formula  space group  functional  ΔH_f [eV atom⁻¹]
F1 Li3 O3 Si1  Cmc2_1, no. 36  r2SCAN meta-GGA  -2.83
Mg1 N4 Ti3  Cmmm, no. 65  r2SCAN meta-GGA  -1.74